Calculated properties

## Ga<sub>3</sub>GePd<sub>4</sub> (R3, no. 146), Pb<sub>Ga</sub>, 1-in-12 replacement
HSE06 hybrid DFT results
density of states within about 0.4 eV of the Fermi level: 0.213 states/eV per atom

## C<sub>2</sub>Ni<sub>3</sub>Pd<sub>3</sub> (C2, no. 5)
BEEF-vdW results
remark: doubtful: it includes the strain energy of another functional's geometry
formation energy: 0.18 eV/atom